Simulation summary

## ordered PbZr0.5Ti0.5O3 (P4/mmm), 6 GPa
r2SCAN meta-GGA results
V/N: 13.0 A^3/atom

## magnesium hydride (Pa-3)
WC results
computed lowest direct bandgap: 3.192 eV

## ordered Sc0.5Al0.5N (P4/mmm)
GW (G0W0@PBE) results
computed energy band gap: 1.82 eV

## ordered Si0.5Ge0.5 (Imm2)
DFT (PBE) results
softest optical mode frequency at q = 0 (negative if unstable): 58.81 cm^-1

## V4AlS8 (F-43m), +1.12% shear strain between [001] and [110]
DFT (PBE) results
mean nearest-neighbour distance: 2.291 angstrom
shortest bond length from S to its first coordination sphere: 2.273 angstrom
distance from sulfur to the furthest atom in its first coordination sphere: 2.548 angstrom

## Hf3NbTi2C6 (C2/m), +1% isotropic strain within the (001) plane
DFT (PBE) results
D(E) averaged from about 0.4 eV below to about 0.4 eV above EF: 0.207 states/eV per atom
strain-induced change in total energy: 3.807 meV/atom
half-trace of the in-plane stress tensor (compression negative): 5.306 GPa

## MnFePtNi5 (Pmm2)
PET-OMat-S (machine-learned potential) results
E_f: -0.16 eV per atom

## ordered Sn0.5Ge0.5SSe (Pm), +1.6% [001] uniaxial strain
PBE+D3(BJ) results
strain-induced change in total energy: 1.912 meV/atom
uniaxial stress (+ tensile, − compressive): 1.697 GPa

## ordered In0.75Ga0.25Se0.75S0.25, isolated sheet, ε_biax = +1.5% in plane
MS2 results
CBM depth below vacuum: 4.56 eV

## LiSi2C4 (Amm2), in the LiGe2C4 lattice
DFT (PBE) results
D(E) averaged from about 0.2 eV below to about 0.2 eV above EF: 0.283 states/eV per atom

## Sr2HfSnO6 (P4/mmm)
vdW-DF-cx results
computed energy band gap: 2.58 eV

## Hg2BiBr (R-3m), at 6 GPa
r2SCAN meta-GGA results
D(E) averaged from about 0.2 eV below to about 0.2 eV above EF: 0.405 states/eV per atom
mean magnitude of the group velocity on the Fermi surface: 7.124 10⁵ m/s

## Y2Ru3Fe3Si4 (P2/m)
DFT (PBEsol) results
average nearest-neighbor distance at the 20-coordinate Y site: 3.207 angstrom

## bridgmanite (magnesium metasilicate) (Pnma)
SevenNet-0 (machine-learned potential) results
E_f: -2.63 eV per atom
measured: formation enthalpy = -1450 kJ/mol (perovskite, 298 K)

## ordered CuIn0.5Ga0.5O2 (P2/m)
DFT (PBEsol) results
softest optical mode frequency at q = 0 (negative if unstable): 49.04 cm^-1

## Mg6LuSc (P-6m2)
DFT (PBEsol) results
E_f: -0.02 eV per atom